Q: What does DD-RSH-CAM give for substitutional iridium on the gallium site in ordered Ga₀.₈₇₅Al₀.₁₂₅As (F4̄3m, cubic) (an ordered alloy, on the 4a site with 4 As neighbours at a mean 2.46 Å) (remark: unreliable, as a larger cell changes the relaxation energy greatly)?
A: The relaxation energy (hole capture at charge -1) is 0.13 eV and the mean phonon energy (hole capture at charge -1) is 24 meV.

Q: What does HSE06 on r2SCAN geometries give for Bi interstitial in hydrogenated amorphous silicon nitride (a-SiN:H, 20 at.% H) (charge 0, mean over cells' lowest sites) (remark: not checked against measurements; the glass is a bond-switching model)?
A: The solution energy (against a free Bi atom) is -0.07 eV.

Q: What does r2SCAN+rVV10 give for a Cl atom (in Cl5Si2; bonded to Si, and to Cu of the surface; Cl-Si 2.09 Å, Cl-surface Cu 2.60 Å) of reacted Si2Cl6 (split into Cl5Si2 (on Cu) and Cl (on Cu)) on uncovered (100) face of copper (coverage 0.99 per nm²) (remark: other products may be lower)?
A: The height above the adsorbate-free surface's top heavy atom is 2.6 Å.

Task: estimate the ωB97M(2) with measured sublimation enthalpies and rev-vdW-DF2's formation energy of the solid result for the reaction Mo(C6H6)2(g) + 2/3 Si3H8(g) → MoSi2(s) + C6H6(g) + 3 C2H2(g) + 8/3 H2(g) (remark: the same calculation in ωB97M-V missed its lab check).
Answer: reaction enthalpy at 298 K 3.13 eV

Task: estimate the DFT-PBEsol result for an isolated Co adatom on Al(111) with 25% Mn in the top layer (remark: not checked against measurements; the adatom is metastable, as it's lower once it enters or rearranges the surface; the adatom is partly embedded, or the surface buckles under it; functionals disagree on its spin; the added element's arrangement is assumed).
Answer: barrier for exchange with a surface atom 0.152 eV

Q: What does PBEsol ΔSCF on r2SCAN geometries give for a substitutional sulfur atom complexed with a germanium vacancy in diamond-cubic germanium (at the measured lattice, charge 0, atom: Ge with 3 Ge at 2.49 to 2.50 Å, 2.0 Å from the defect) (remark: such values missed their lab check; the ground state's spin is unsure; one k-point can split like atoms by about 0.3 eV)?
A: The core-level Ge 2p binding-energy shift (relative to the perfect crystal) is -0.69 eV.

Q: What does LAK ΔSCF on r2SCAN geometries give for an In atom (neighbours O at 2.11, 2.11, 2.13, 2.19, 2.21 and 2.46 Å; nearest metal Ga at 2.94 Å) in indium gallium oxide (amorphous, 1 In per 5 Ga) (defect-free, quenched sample 6) (remark: not checked against measurements; a learned potential made the glass)?
A: The core-level In 3d binding-energy shift (relative to its element's mean in the defect-free film) is -0.03 eV.

Q: What does rev-vdW-DF2 give for the reaction Zr(cyclo[CCHCHCHCH])CpCl2* → ZrCpCl2* + cyclo[CCHCHCHCH]* on Al-terminated D023-ZrAl3(110) (remark: this method puts whole depositions too far uphill)?
A: The reaction energy (each species adsorbed separately) is -0.03 eV.

Task: estimate the DFT-HSE06 result for Sb on N's site in wurtzite AlN (P63mc) (net spin 0 μB at charge +6 and 1 μB at charge +5) (remark: one charge is never the lowest (negative U); an unsure charge correction; such energies were too low in their lab check).
Answer: vertical emission energy if radiative (electron capture at charge +6) 3.66 eV and vertical photoionization energy (hole release from charge +6) 1.93 eV

Task: estimate the r2SCAN ΔSCF result for a sulfur vacancy defect in cubic zinc sulfide (charge 0, atom: Zn with 3 S at 2.26 Å, 2.7 Å from the defect) (remark: such values missed their lab check, which had only other elements).
Answer: core-level Zn 2p binding-energy shift (relative to the perfect crystal) 0.59 eV, initial-state part of the Zn 2p shift (relative to the perfect crystal) 0.64 eV and final-state (screening) part of the Zn 2p shift (relative to the perfect crystal) -0.05 eV

Q: What does HISS give for interstitial H near the interface of amorphous Al2O3 on bixbyite In2O3(001) (2.3 Å into the bixbyite In2O3 from interface 1, bonded to 1 O at charge +1, bonded to 2 In at charge -1) (remark: one site in one model; shallow levels aren't counted)?
A: The stable charge across the gap of bixbyite In2O3 is 1 e.

Task: estimate the DFT-HSE06 result for Pb on Zn's site in zinc-blende ZnSe (F-43m) (net spin 0 μB at charge +2 and 1 μB at charge +1) (remark: from an extrapolated curve; such barriers missed their lab check, and real ones can be far lower).
Answer: classical capture barrier from the configuration-coordinate curves (electron capture at charge +2) 1.28 eV

Task: estimate the r2SCAN+rVV10 result for the etch step (*C)3CH + HF(g) → (*C)2CHF + *CH (HF breaking the C-C back bond) on H-terminated diamond(111), one H per top-layer C atom (0.88 nm² cell) (remark: this method missed its lab check on barriers).
Answer: activation barrier (from the adsorbed state) 5.48 eV, transition-state energy (relative to the separated reactants) 5.35 eV and reverse barrier 0.34 eV

Task: estimate the DFT-r2SCAN result for an O atom (bonded to 1 In and 3 Zn; 2.60 Å from the defect) at interstitial H (charge -1; as H on metal; nearest metals Zn at 2.0 Å, In at 2.0 Å, Zn at 2.0 Å, Zn at 2.3 Å and Zn at 3.1 Å) in amorphous In-Zn oxide (In:Zn = 2:1) (remark: not checked against measurements; a learned potential made the glass; it may ionize in a larger cell; usually not the lowest form at this charge; without the cell's charged background, about 0.2 eV higher per unit of positive charge; with the core hole its sign may differ).
Answer: initial-state O 1s binding-energy shift (relative to its element's mean in the defect-free film) -0.02 eV and initial-state O 1s binding-energy shift (relative to the same atom without the defect) -0.08 eV

Q: What does ωB97M-V/SMD//B3LYP-D4 give for the first intermediate in the aqueous cleavage of the Zn-O bond of Zn(OH)(H2O)2-OSn(OH)3 (a cluster model of an oxide of In, Ga, Zn or Sn, such as IGZO or ITO) by H2O2 (keeping its O-O bond) (3 further explicit waters, etchant at 1 mol/L, a path on which the metal first binds the new group; at this point: with the bond whole and a new group other than water on the metal)?
A: The Zn-O Wiberg bond order (bond to the leaving group) is 0.15, the intrinsic atomic orbital charge on the central Zn is 1.56 e and the intrinsic atomic orbital charge on the leaving O is -0.99 e.

Q: What does PBEsol on HSE06 geometries give for substitutional tin on the indium site complexed with substitutional zinc on the indium site in bixbyite indium oxide (charge +1, spin 1/2, on the In site with 6 O at a mean 2.19 Å and the In site with 6 O at a mean 2.19 Å, about C1 symmetry, nucleus: In with 6 O at 2.12 to 2.29 Å, 4.79 Å from the atom with the most spin) (remark: a lower, rearranged state exists)?
A: The quadrupole coupling eQVzz/h of ¹¹⁵In is -106 MHz and the net spin on the atom (in its Voronoi cell) is 0.002 electrons.